DFT results

r2SCAN gives HfNi3B2 (space group P6/mmm) a volume of 10.3 Å³ per atom. r²SCAN+U gives SrCoO2F (space group P-1) a volume of 12.5 Å³ per atom. r2SCAN predicts that RhTaO4 (space group I41md) has a volume of 11.2 Å³ per atom. r²SCAN+rVV10 predicts that GaSnTaO6 (space group P-1) has a volume of 11.0 Å³ per atom. r²SCAN+rVV10 gives BiSc3O6 (space group R-3) a volume of 13.3 Å³ per atom. r²SCAN+rVV10 gives PdGeAs2 (space group P212121) a volume of 18.7 Å³ per atom. r²SCAN+rVV10 predicts that CuSnOF7 (space group P1) has a volume of 12.1 Å³ per atom. r2SCAN predicts that CaZnUO5 (space group I4/mmm) has a volume of 15.5 Å³ per atom. r2SCAN predicts that Mn3Zn2Ga (space group P-3m1) has a volume of 14.2 Å³ per atom. r²SCAN+rVV10 gives NiCu2GeAs3 (space group Pc) (ISPIN = 1) a volume of 15.5 Å³ per atom. r2SCAN predicts that VZnC (space group P21/m) has a volume of 10.9 Å³ per atom. r²SCAN+rVV10 predicts that SbSiSe4 (space group P-1) has a volume of 30.3 Å³ per atom. r²SCAN+rVV10 gives Pt3P4 (space group P-1) a volume of 15.7 Å³ per atom. r²SCAN+U gives TiGeO2 (space group P2/m) a volume of 14.5 Å³ per atom. r2SCAN gives Zn2GeO3 (space group Fm-3c) a volume of 13.0 Å³ per atom. HSE06 gives BaSrRe2O6 (space group Fm-3m) a volume of 12.8 Å³ per atom. r2SCAN gives HfMnNiZn2Ge4 (space group P-4m2) a volume of 16.4 Å³ per atom. r²SCAN+rVV10 gives NbNi2As3 (space group Pnma) a volume of 15.1 Å³ per atom. r2SCAN predicts that Cu3Co6Se8 (space group P-4m2) has a volume of 19.7 Å³ per atom. r²SCAN+rVV10 predicts that HgNiSe2 (space group I212121) has a volume of 23.5 Å³ per atom. r²SCAN+rVV10 gives ZnSnSe2 (space group P3m1) a volume of 25.7 Å³ per atom. r2SCAN predicts that CuHfO3 (space group Cc) has a volume of 11.4 Å³ per atom. r²SCAN+rVV10 predicts that SrCaTiO4 (space group P4/nmm) has a volume of 12.9 Å³ per atom. r²SCAN+rVV10 gives Mn2Te2Se (space group P63/mmc) a volume of 23.7 Å³ per atom.